Calculated properties

Task: estimate the r²SCAN+rVV10 with HSE06 band edges result for MgGeN2(010) on AlInN2(100) [wurtzite (11-20)], lattice match 3.
Answer: VBM of MgGeN2 relative to AlInN2 -0.601 eV and CBM of MgGeN2 relative to AlInN2 1.05 eV

Task: estimate the r²SCAN result for CaTa4N3 (space group R-3m).
Answer: bulk elastic modulus 245 GPa

Q: What does r²SCAN+rVV10 give for cubic ZnS(110) on a RbNdO2(10-14) substrate?
A: The work of separation per unit area is 0.682 J/m2, the shortest interatomic distance across the interface is 1.94 Å and the interfacial dipole is 2.83 eV.

Q: What does r²SCAN+rVV10 with HSE06 band edges give for the Co2Si(100)/zinc-blende BN(100) interface (remark: this method failed a lab check: a barrier's change between two metals on one substrate)?
A: The electron Schottky barrier is 4.25 eV and the hole Schottky barrier is 1.54 eV.

Task: estimate the r²SCAN+rVV10 result for MgCl2(0001) on a zinc-blende BN(100) substrate, lattice match 2.
Answer: work of separation per unit area 0.262 J/m2, shortest interatomic distance across the interface 2.98 Å and interfacial dipole -0.181 eV

Task: estimate the r²SCAN+rVV10 result for NaF(100) on a BeS(100) substrate.
Answer: work of separation per unit area 0.836 J/m2, shortest interatomic distance across the interface 1.56 Å and interfacial dipole -3.32 eV

Experimentally, the interface of Si with GaAs has a valence band offset of 0.05 eV (Si's edge is the higher, photoemission) and a conduction band offset of 0.19 eV (GaAs's edge is the higher, (110) face, amorphous Si on GaAs(110), photoemission).
Task: estimate the r²SCAN+rVV10 with HSE06 band edges result for F-43m GaAs(110) on Fd-3m Si(100), fit 2.
Answer: VBM of GaAs relative to Si -0.0975 eV and CBM of GaAs relative to Si 0.0926 eV

Q: What does r²SCAN+rVV10 give for the thallium monoselenide(311) surface (space group Fm-3m)?
A: The workfunction is 4.65 eV.

Task: estimate the r²SCAN+rVV10 result for Al(110) on a BaGeF6(11-20) substrate, lattice match 3.
Answer: shortest interatomic distance across the interface 2.08 Å and interfacial dipole 0.960 eV

Task: estimate the r²SCAN+rVV10 result for P-3m1 MgBr2(0001) on Cc Cu2SiSe3(010).
Answer: work of separation per unit area 0.175 J/m2, shortest interatomic distance across the interface 3.56 Å and interfacial dipole 0.0203 eV

In the lab, ZrB2 (P6/mmm) shows a density of 6.085 g/cm³ and a cohesive energy of 6.9983 eV per atom (derived from formation enthalpy at 298 K).
Task: estimate the r²SCAN result for AlB2-type ZrB2 (space group P6/mmm).
Answer: ρ 6.07 g/cm³, E_coh 7.09 eV atom⁻¹ and electronic density of states at the Fermi level N(EF) 0.092 per eV per atom

Task: estimate the r²SCAN+rVV10 with HSE06 band edges result for NaCl(100) on CaF2(111).
Answer: VBM of NaCl relative to CaF2 2.46 eV and CBM of NaCl relative to CaF2 -0.347 eV

Q: What does r²SCAN+rVV10 give for Li(100) on a ZrN(100) substrate?
A: The work of separation per unit area is 1.50 J/m2, the shortest interatomic distance across the interface is 1.98 Å and the contact potential is 0.903 eV.

Task: estimate the r²SCAN+rVV10 result for LaOBr(001) on a hexagonal MoTe2(0001) substrate.
Answer: work of separation per unit area 0.239 J/m2, shortest interatomic distance across the interface 3.84 Å and interfacial dipole -0.108 eV

Q: What does r²SCAN+rVV10 give for Ir(110) on a cubic ZnS(110) substrate (remark: this method failed a lab check: work of separation)?
A: The work of separation per unit area is 2.63 J/m2.

Task: estimate the r²SCAN+rVV10 with HSE06 band edges result for C2/c Y2GeO5(20-1) on R-3m RbTmO2(0001) (remark: 4f levels left out).
Answer: VBM of Y2GeO5 relative to RbTmO2 -4.49 eV and CBM of Y2GeO5 relative to RbTmO2 -3.74 eV